Computed values

1. LiAuP2 [C2/m, #12]: PBEsol cell volume per atom 18 Å^3/atom
2. Rb3ClBr2 [Immm, #71]: MS1 cell volume per atom 41 Å^3/atom